[PBEsol+DMFT] CuRhZrSi2 (I-4m2): max. long-lived d moment (PM state) = 0.051 μB, max. instantaneous d moment = 1.129 μB
[r²SCAN+rVV10] NiLaGeN (P4/nmm): ΔHf = -1.0 eV atom⁻¹
[rev-vdW-DF2] AuCa6Sb2, (10-10) surface slab, about 14 Å thick (on the ordered crystal's own axes), with La for the outermost Ca: work function Φ = 3.0 eV
[MACE-MPA-0 (machine-learned potential)] SiGeC3 (Cm): bulk modulus = 175 GPa
[r2SCAN] Y4C5 (Pbam), C-site Ge (site 3 of 3), 1 in 20: energy of substitution = 2.0 eV
[PBEsol+DMFT] VCsI3 (P63/mmc), (10-10) surface plane, 20.7 Å film (remark: not the ground state): max. long-lived d moment (PM state) = 3.003 μB, max. instantaneous d moment = 3.089 μB
[r2SCAN] V5Ru6Si (Cmmm), (010) surface, 19.0 Å film: γ_surf = 2.7 J/m²
[HSE06] AgRbO2 (C2/c), O-site Se, 1 in 16: energy of substitution = 0.8 eV